When an O atom (neighbours In at 2.06 Å (which has 4 O), In at 2.21 Å (5 O), In at 2.21 Å (6 O), In at 2.37 Å (6 O); 2.76 Å from the defect) at an O vacancy (charge +2; the missing O was bonded to 4 In; nearest metals In at 2.2 Å, In at 2.4 Å, In at 2.5 Å, In at 2.5 Å and In at 3.0 Å) in amorphous oxide with a metal composition of In:Ga:Zn = 3:2:1 is calculated with LAK on r²SCAN geometries (remark: such values missed their lab check; a learned potential made the glass), the ¹⁷O NMR quadrupolar coupling parameter C_Q is -2.88 MHz and the asymmetry parameter η of the electric field gradient tensor is 0.51.

We ran r²SCAN on an O atom (bonded to 3 In and 1 Zn at 2.03 to 2.26 Å) in amorphous oxide with a metal composition of In:Ga:Zn = 3:1:1 (quenched structure 6, no defects) (remark: such values missed their lab check; a learned potential made the glass) and found that its ¹⁷O NMR quadrupolar coupling parameter C_Q is 2.53 MHz and its asymmetry parameter η of the electric field gradient tensor is 0.61.

When an O atom (bonded to 2 Ga and 1 Zn; 3.70 Å from the defect) at an O vacancy holding one H (charge +1; as H on metal; the missing O was bonded to 3 Ga; nearest metals Ga at 1.8 Å, Ga at 2.3 Å, Ga at 3.1 Å, Zn at 3.1 Å and Ga at 3.5 Å) in non-crystalline Ga-Zn oxide of metal composition Ga:Zn = 5:1 is calculated with LAK on r²SCAN geometries (remark: such values missed their lab check; a learned potential made the glass), the ¹⁷O NMR quadrupolar coupling parameter C_Q is 6.00 MHz.

We ran r²SCAN on an O atom (bonded to 3 In and 1 Zn; 2.90 Å from the defect) at an O vacancy holding one H (charge -1; as H on metal; the missing O was bonded to 3 In and 1 Zn; nearest metals In at 1.8 Å, In at 2.3 Å, Zn at 2.7 Å, In at 3.7 Å and In at 3.8 Å) in amorphous In-Zn oxide (In:Zn = 2:1) (remark: such values missed their lab check; a learned potential made the glass; it may ionize in a larger cell; metals trap two of the electrons, and in HSE06 such forms are almost never as stable as charge +1; the sign means little, as η is near 1) and found that its ¹⁷O NMR quadrupolar coupling parameter C_Q is 1.38 MHz and its asymmetry parameter η of the electric field gradient tensor is 0.91.

When an O atom (bonded to 2 Ga and 1 Zn; 3.19 Å from the defect) at an O vacancy (charge 0; the missing O was bonded to 1 Ga and 2 Zn; nearest metals Ga at 1.5 Å, Zn at 1.8 Å, Zn at 2.1 Å, Ga at 2.8 Å and Ga at 3.3 Å) in non-crystalline Ga-Zn oxide of metal composition Ga:Zn = 1:1 is calculated with LAK on r²SCAN geometries (remark: such values missed their lab check; a learned potential made the glass), the ¹⁷O NMR quadrupolar coupling parameter C_Q is -3.39 MHz.

We ran HSE06 on r²SCAN geometries on an O atom (bonded to 2 Ga and 1 Zn; to 3 Ga and 1 Zn without the defect; 3.08 Å from the defect) at interstitial H (charge -1; as a hydroxyl; nearest metals Ga at 2.2 Å, Ga at 2.7 Å, Ga at 2.7 Å, Ga at 2.8 Å and In at 3.0 Å) in amorphous oxide with a metal composition of In:Ga:Zn = 1:4:1 (remark: such values missed their lab check; a learned potential made the glass; metals trap two of the electrons, and in HSE06 such forms are almost never as stable as charge +1; includes a lasting rearrangement of the glass) and found that its ¹⁷O NMR quadrupolar coupling parameter C_Q is -3.35 MHz.

We ran HSE06 on r²SCAN geometries on an O atom (bonded to 2 In and 1 Zn at 1.88 to 2.16 Å) in amorphous oxide with a metal composition of In:Ga:Zn = 2:3:1 (quenched structure 5, no defects) (remark: such values missed their lab check; a learned potential made the glass) and found that its ¹⁷O NMR quadrupolar coupling parameter C_Q is 2.71 MHz.

When an O atom (bonded to 2 Ga and 1 Zn; 3.51 Å from the defect) at interstitial H (charge +1; as a hydroxyl; nearest metals Zn at 2.4 Å, Ga at 2.5 Å, Ga at 2.8 Å, Ga at 2.8 Å and Ga at 2.9 Å) in amorphous Ga-Zn oxide (Ga:Zn = 2:1) is calculated with r²SCAN (remark: such values missed their lab check; a learned potential made the glass; includes a lasting rearrangement of the glass), the ¹⁷O NMR quadrupolar coupling parameter C_Q is 2.19 MHz and the asymmetry parameter η of the electric field gradient tensor is 0.59.

We ran r²SCAN on an O atom (bonded to 3 In and 1 Ga; 3.36 Å from the defect) at an O vacancy with one H 2.1 Å away (charge -1; as H on metal; the missing O was bonded to 1 In and 2 Ga; the metals nearest to the vacant site are Ga at 1.4 Å, In at 1.7 Å, Ga at 2.5 Å, Ga at 3.4 Å and Ga at 3.4 Å) in non-crystalline In-Ga oxide of metal composition In:Ga = 1:1 (remark: such values missed their lab check; a learned potential made the glass; the structure isn't a minimum in HSE06; metals trap two of the electrons, and in HSE06 such forms are almost never as stable as charge +1) and found that its ¹⁷O NMR quadrupolar coupling parameter C_Q is 1.70 MHz and its asymmetry parameter η of the electric field gradient tensor is 0.78.

We ran HSE06 on r²SCAN geometries on an O atom (bonded to 3 Ga; 2.92 Å from the defect) at an O vacancy (charge 0; the missing O was bonded to 3 Ga; nearest metals Ga at 1.5 Å, Ga at 1.8 Å, Ga at 2.4 Å, Ga at 2.9 Å and In at 3.6 Å) in non-crystalline In-Ga oxide of metal composition In:Ga = 1:5 (remark: such values missed their lab check; a learned potential made the glass) and found that its ¹⁷O NMR quadrupolar coupling parameter C_Q is 5.29 MHz.

We ran HSE06 on r²SCAN geometries on an O atom (bonded to 1 Ga and 3 Zn; 3.25 Å from the defect) at interstitial H (charge +1; as a hydroxyl; nearest metals Zn at 2.3 Å, Zn at 2.5 Å, Ga at 2.6 Å, Zn at 2.8 Å and Ga at 2.9 Å) in amorphous Ga-Zn oxide (Ga:Zn = 1:2) (remark: such values missed their lab check; a learned potential made the glass; includes a lasting rearrangement of the glass) and found that its ¹⁷O NMR quadrupolar coupling parameter C_Q is 2.66 MHz.

When an O atom (bonded to 4 Zn; 3.11 Å from the defect) at an O vacancy holding one H (charge +1; as H on metal; the missing O was bonded to 1 In and 3 Zn; nearest metals Zn at 2.0 Å, Zn at 2.2 Å, In at 2.6 Å, Zn at 2.7 Å and Zn at 3.2 Å) in non-crystalline In-Zn oxide of metal composition In:Zn = 1:5 is calculated with r²SCAN (remark: such values missed their lab check; a learned potential made the glass), the ¹⁷O NMR quadrupolar coupling parameter C_Q is -2.62 MHz and the asymmetry parameter η of the electric field gradient tensor is 0.45.

When an O atom (bonded to 1 Ga and 2 Zn; 3.53 Å from the defect) at an O vacancy holding one H (charge +1; as H on metal; the missing O was bonded to 2 Ga and 1 Zn; nearest metals Ga at 1.9 Å, Ga at 2.0 Å, Zn at 2.6 Å, Zn at 3.0 Å and Zn at 3.4 Å) in non-crystalline Ga-Zn oxide of metal composition Ga:Zn = 1:5 is calculated with r²SCAN (remark: such values missed their lab check; a learned potential made the glass), the ¹⁷O NMR quadrupolar coupling parameter C_Q is 5.61 MHz and the asymmetry parameter η of the electric field gradient tensor is 0.32.

When an O atom (bonded to 2 In and 1 Ga; 2.99 Å from the defect) at an O vacancy holding one H (charge +1; as H on metal; the missing O was bonded to 2 In and 1 Ga; nearest metals In at 1.9 Å, Ga at 2.0 Å, In at 2.5 Å, In at 3.4 Å and In at 3.4 Å) in non-crystalline In-Ga oxide of metal composition In:Ga = 2:1 is calculated with HSE06 on r²SCAN geometries (remark: such values missed their lab check; a learned potential made the glass), the ¹⁷O NMR quadrupolar coupling parameter C_Q is 4.52 MHz.

When an O atom (bonded to 3 Ga; 2.89 Å from the defect) at an O vacancy holding one H (charge -1; as H on metal; the missing O was bonded to 3 Ga; nearest metals Ga at 1.9 Å, Ga at 2.1 Å, Ga at 2.4 Å, Ga at 2.7 Å and Ga at 3.4 Å) in amorphous In-Ga oxide (In:Ga = 1:2) is calculated with HSE06 on r²SCAN geometries (remark: such values missed their lab check; a learned potential made the glass; it may ionize in a larger cell; metals trap two of the electrons, and in HSE06 such forms are almost never as stable as charge +1), the ¹⁷O NMR quadrupolar coupling parameter C_Q is 5.75 MHz.

When an O atom (bonded to 1 Ga and 3 Zn; to 2 Ga and 2 Zn without the defect; 2.49 Å from the defect) at an O vacancy with one H 3.4 Å away (charge -1; as H on metal; the missing O was bonded to 2 Ga and 2 Zn; the metals nearest to the vacant site are Zn at 1.3 Å, Zn at 1.6 Å, Ga at 2.3 Å, In at 2.8 Å and Ga at 3.2 Å) in a-InGaZnO4 model prepared by cooling at 3 K/ps is calculated with LAK on r²SCAN geometries (remark: such values missed their lab check; a learned potential made the glass; it may ionize in a larger cell; metals trap two of the electrons, and in HSE06 such forms are almost never as stable as charge +1), the ¹⁷O NMR quadrupolar coupling parameter C_Q is 3.22 MHz.

We ran r²SCAN on an O atom (bonded to 3 Ga; to 4 Ga without the defect; 3.39 Å from the defect) at an O vacancy (charge 0; the missing O was bonded to 2 Ga; nearest metals Ga at 1.4 Å, Ga at 1.6 Å, Ga at 2.7 Å, Ga at 3.6 Å and Ga at 3.6 Å) in Ga2O3 in the amorphous phase (remark: such values missed their lab check; a learned potential made the glass) and found that its ¹⁷O NMR quadrupolar coupling parameter C_Q is 4.62 MHz and its asymmetry parameter η of the electric field gradient tensor is 0.38.

When an O atom (bonded to 3 In at 2.06 to 2.12 Å) in amorphous In-Zn oxide (In:Zn = 1:3) (defect-free, quenched sample 7) is calculated with r²SCAN (remark: such values missed their lab check; a learned potential made the glass), the ¹⁷O NMR quadrupolar coupling parameter C_Q is 4.55 MHz and the asymmetry parameter η of the electric field gradient tensor is 0.81.

We ran HSE06 on r²SCAN geometries on an O atom (bonded to 4 In; 3.62 Å from the defect) at interstitial H (charge -1; as a hydroxyl; nearest metals In at 2.6 Å, In at 2.6 Å, In at 2.7 Å, In at 2.7 Å and In at 3.1 Å) in non-crystalline In-Ga oxide of metal composition In:Ga = 3:1 (remark: such values missed their lab check; a learned potential made the glass; metals trap two of the electrons, and in HSE06 such forms are almost never as stable as charge +1; includes a lasting rearrangement of the glass) and found that its ¹⁷O NMR quadrupolar coupling parameter C_Q is 2.09 MHz.

When an O atom (neighbours Zn at 1.92 Å (which has 4 O), Zn at 2.02 Å (4 O), In at 2.16 Å (5 O), Zn at 2.16 Å (4 O); 2.25 Å from the defect) at an O vacancy (charge 0; the missing O was bonded to 3 In and 1 Zn; nearest metals In at 1.9 Å, Zn at 2.3 Å, In at 2.4 Å, In at 2.5 Å and Zn at 2.8 Å) in amorphous oxide with a metal composition of In:Ga:Zn = 2:1:3 is calculated with LAK on r²SCAN geometries (remark: such values missed their lab check; a learned potential made the glass; it may ionize in a larger cell), the ¹⁷O NMR quadrupolar coupling parameter C_Q is 1.69 MHz and the asymmetry parameter η of the electric field gradient tensor is 0.11.

When an O atom (bonded to 3 In; 2.72 Å from the defect) at interstitial H (charge +1; as a hydroxyl; nearest metals In at 2.6 Å, In at 2.7 Å, In at 2.8 Å, In at 2.9 Å and In at 2.9 Å) in In2O3 in the amorphous phase is calculated with HSE06 on r²SCAN geometries (remark: such values missed their lab check; a learned potential made the glass), the ¹⁷O NMR quadrupolar coupling parameter C_Q is 5.26 MHz.

When an O atom (bonded to 2 In and 2 Zn; 2.92 Å from the defect) at an O vacancy holding two H (charge +2; as one H on metal and a hydroxyl; the missing O was bonded to 3 In and 1 Zn; nearest metals In at 2.2 Å, In at 2.4 Å, Zn at 2.5 Å, In at 3.1 Å and In at 3.2 Å) in amorphous oxide with a metal composition of In:Ga:Zn = 1:3:6 is calculated with LAK on r²SCAN geometries (remark: such values missed their lab check; a learned potential made the glass), the ¹⁷O NMR quadrupolar coupling parameter C_Q is -2.55 MHz.

When an O atom (bonded to 1 In and 3 Zn at 1.97 to 2.15 Å) in non-crystalline In-Zn oxide of metal composition In:Zn = 1:2 (quenched structure 5, no defects) is calculated with r²SCAN (remark: such values missed their lab check; a learned potential made the glass), the ¹⁷O NMR quadrupolar coupling parameter C_Q is 2.05 MHz and the asymmetry parameter η of the electric field gradient tensor is 0.52.

When an O atom (bonded to 2 In and 2 Zn; 2.92 Å from the defect) at interstitial H (charge -1; as H on metal; nearest metals In at 1.8 Å, In at 1.9 Å, Zn at 2.8 Å, Ga at 2.9 Å and Zn at 3.2 Å) in amorphous oxide with a metal composition of In:Ga:Zn = 5:1:3 is calculated with LAK on r²SCAN geometries (remark: such values missed their lab check; a learned potential made the glass; usually not the lowest form at this charge; the sign means little, as η is near 1), the ¹⁷O NMR quadrupolar coupling parameter C_Q is 2.31 MHz.

We ran LAK on r²SCAN geometries on an O atom (bonded to 3 In and 1 Zn; 3.10 Å from the defect) at an O vacancy holding one H (charge +1; as H on metal; the missing O was bonded to 1 In and 2 Zn; nearest metals Zn at 1.8 Å, Zn at 1.9 Å, In at 2.0 Å, In at 3.2 Å and In at 3.7 Å) in non-crystalline In-Zn oxide of metal composition In:Zn = 5:1 (remark: such values missed their lab check; a learned potential made the glass) and found that its ¹⁷O NMR quadrupolar coupling parameter C_Q is 1.44 MHz.

When an O atom (neighbours In at 2.03 Å (which has 5 O), In at 2.11 Å (5 O), In at 2.19 Å (4 O); 2.59 Å from the defect) at an O vacancy (charge +2; the missing O was bonded to 3 In; nearest metals In at 2.3 Å, In at 2.5 Å, In at 2.8 Å, In at 3.0 Å and In at 3.1 Å) in amorphous oxide with a metal composition of In:Ga:Zn = 4:1:1 is calculated with LAK on r²SCAN geometries (remark: such values missed their lab check; a learned potential made the glass), the ¹⁷O NMR quadrupolar coupling parameter C_Q is 4.40 MHz and the asymmetry parameter η of the electric field gradient tensor is 0.51.

We ran HSE06 on r²SCAN geometries on an O atom (bonded to 1 Ga and 3 Zn at 1.91 to 2.07 Å) in amorphous oxide with a metal composition of In:Ga:Zn = 1:1:2 (quenched structure 8, no defects) (remark: such values missed their lab check; a learned potential made the glass; the sign means little, as η is near 1) and found that its ¹⁷O NMR quadrupolar coupling parameter C_Q is -3.38 MHz.

We ran r²SCAN on an O atom (neighbours In at 2.12 Å (which has 5 O), In at 2.14 Å (5 O), Zn at 2.15 Å (4 O), In at 2.19 Å (5 O); 2.6 Å from the defect) at an O vacancy with one H 3.6 Å away (charge -1; as H on metal; the missing O was bonded to 1 In and 3 Zn; the metals nearest to the vacant site are In at 2.0 Å, Zn at 2.1 Å, In at 2.4 Å, In at 2.6 Å and Zn at 3.1 Å) in non-crystalline In-Zn oxide of metal composition In:Zn = 1:1 (remark: such values missed their lab check; a learned potential made the glass; it may ionize in a larger cell; metals trap two of the electrons, and in HSE06 such forms are almost never as stable as charge +1) and found that its ¹⁷O NMR quadrupolar coupling parameter C_Q is 2.87 MHz and its asymmetry parameter η of the electric field gradient tensor is 0.89.

We ran r²SCAN on an O atom (bonded to 2 In, 1 Ga and 1 Zn at 1.94 to 2.30 Å) in amorphous In-Ga-Zn oxide (In:Ga:Zn = 1:2:1) (defect-free, quenched sample 8) (remark: such values missed their lab check; a learned potential made the glass) and found that its ¹⁷O NMR quadrupolar coupling parameter C_Q is -1.78 MHz and its asymmetry parameter η of the electric field gradient tensor is 0.84.

We ran LAK on r²SCAN geometries on an O atom (bonded to 3 In; 3.51 Å from the defect) at an O vacancy holding one H (charge -1; as H on metal; the missing O was bonded to 3 In and 1 Zn; nearest metals In at 2.0 Å, In at 2.0 Å, Zn at 2.3 Å, In at 2.7 Å and Zn at 3.2 Å) in amorphous oxide with a metal composition of In:Ga:Zn = 4:2:3 (remark: such values missed their lab check; a learned potential made the glass; it may ionize in a larger cell; metals trap two of the electrons, and in HSE06 such forms are almost never as stable as charge +1) and found that its ¹⁷O NMR quadrupolar coupling parameter C_Q is 3.51 MHz.

We ran r²SCAN on an O atom (bonded to 4 In; 2.57 Å from the defect) at an O vacancy holding one H (charge -1; as H on metal; the missing O was bonded to 3 In and 1 Ga; nearest metals In at 1.8 Å, Ga at 1.9 Å, In at 2.4 Å, In at 2.8 Å and In at 3.4 Å) in amorphous In-Ga-Zn oxide (In:Ga:Zn = 10:1:1) (remark: such values missed their lab check; a learned potential made the glass; it may ionize in a larger cell; metals trap two of the electrons, and in HSE06 such forms are almost never as stable as charge +1) and found that its ¹⁷O NMR quadrupolar coupling parameter C_Q is -3.48 MHz and its asymmetry parameter η of the electric field gradient tensor is 0.81.